- NbTaN(010) in P2_1/m, slab thickness = 7.7 Å: PET-OMAD-S (machine-learned potential) surface energy γ 2.8 J/m²
- Pd2Te3(10-11) in R-3c, slab thickness = 8.6 Å: PET-MAD-S 1.6 (machine-learned potential) surface energy γ 0.5 J/m²
- InYSe3 in P3m1, Sb-for-Se substitution (SbSe) (next to 1 In), site fraction 1/27: r2SCAN+rVV10 substitution energy 2.9 eV
- AlGaSe3, neutral vacant Se site (VSe) (next to 2 Al and 1 Ga) in a sheet, 60-site supercell: DFT (r2SCAN) (remark: doubtful) ionization potential 5.9 eV
- Ru2IrSi3 in P4/mmm: DFT-PBEsol electronic density of states near the Fermi level (within about 0.2 eV) 0.518 states/eV per atom, polycrystalline shear modulus in the Voigt-Reuss-Hill approximation 69.95 GPa, Young's modulus (Voigt–Reuss–Hill average) 193.5 GPa, C11 323.3 GPa, C12 294.2 GPa, C13 205.4 GPa
- GaCo4Se8(001) in F-43m, slab thickness = 10.0 Å: PBEsol+DMFT largest long-lived d-shell local moment in the paramagnetic state 0.182 μB, instantaneous d-shell moment (maximum over sites) 1.400 μB, quasiparticle mass enhancement 1.238
- Mg2SeCl2 in P-3m1: DFT (LDA) computed energy gap 3.0 eV
- TaTiN in P3m1, O-for-N substitution (ON), site fraction 1/9: HSE12s+SOC electronic density of states near the Fermi level (within about 0.4 eV) 0.259 states/eV per atom
- InPdTi2 in P4/mmm, Ni-for-Pd substitution (NiPd), site fraction 1/8: DFT (r2SCAN) electronic density of states near the Fermi level (within about 0.4 eV) 1.116 states/eV per atom
- Ga8Mn8PdCo15 in F-43m: DFT-PBEsol a-axis lattice constant 11.33 angstrom
- Ag10In3SnSb2 in Pm, neutral In vacancy (next to 12 Ag), 32-atom cell, from the pure elements: PET-OMAD-S (machine-learned potential) (remark: doubtful: a label or description may not fit the structure that was computed) ΔEf 0.6 eV
- Bi2Ba5O2(001) in C2/m, slab thickness = 15.5 Å: hybrid DFT (HSE06) CBM depth below vacuum 1.8 eV